According to r2SCAN on HSE06 geometries, Mn on Ga's site in β-Ga2O3 (C2/m) (charge +1, spin 3/2, on the Ga site with 6 O at a mean 2.00 Å, about Cs symmetry, nucleus: Ga with 4 O at 1.82 to 1.87 Å, 3.35 Å from the atom with the most spin, mean of 2 alike) (remark: the isotropic part lacks core polarization; in a test radical the isotropic part was over 25% off the all-electron value) has an isotropic ⁶⁹Ga hyperfine coupling a of 10.3 MHz and an axial ⁶⁹Ga hyperfine coupling b (A∥ = a + 2b) of 0.96 MHz.

According to r2SCAN on HSE06 geometries, a Ga monovacancy complexed with a N monovacancy in wurtzite gallium nitride (P6₃mc) (charge +1, spin 1/2, about C1 symmetry, nucleus: Ga with 4 N at 1.93 to 1.96 Å, 1.93 Å from the atom with the most spin) (remark: the isotropic part lacks core polarization; in a test radical the isotropic part was over 25% off the all-electron value) has an isotropic ⁶⁹Ga hyperfine coupling a of -98.4 MHz and an axial ⁶⁹Ga hyperfine coupling b (A∥ = a + 2b) of 1.12 MHz.

According to DD-PBE0 on HSE06 geometries, Li on Zn's site next to N on O's site in InGaZnO4 (P2/m) (Ga and Zn ordered in rows, charge +3, spin 1/2, on the O site with 2 Ga and 2 Zn at a mean 1.99 Å, about C1 symmetry, nucleus: Ga with 5 O at 1.84 to 2.11 Å, 2.67 Å from the atom with the most spin) (remark: the isotropic part lacks core polarization) has an isotropic ⁶⁹Ga hyperfine coupling a of 54.7 MHz and an axial ⁶⁹Ga hyperfine coupling b (A∥ = a + 2b) of 3.61 MHz.

According to DD-PBE0 on HSE06 geometries, an As monovacancy complexed with an interstitial H atom in zinc-blende gallium arsenide (charge +1, spin 1/2, about Cs symmetry, nucleus: Ga with 4 As at 2.45 to 2.47 Å, 4.09 Å from the atom with the most spin, mean of 2 alike) (remark: this charge is never the stable one; the isotropic part lacks core polarization) has an isotropic ⁶⁹Ga hyperfine coupling a of 88.8 MHz and an axial ⁶⁹Ga hyperfine coupling b (A∥ = a + 2b) of 4.19 MHz.

At the HSE06 level, a vacancy of Ga in zinc-blende GaP (F-43m) (charge -2, spin 1/2, about C3v symmetry, nucleus: Ga with 4 P at 2.36 to 2.39 Å, 2.36 Å from the atom with the most spin, mean of 3 alike) (remark: the isotropic part lacks core polarization) shows an isotropic ⁶⁹Ga hyperfine coupling a of -42.2 MHz and an axial ⁶⁹Ga hyperfine coupling b (A∥ = a + 2b) of 2.72 MHz.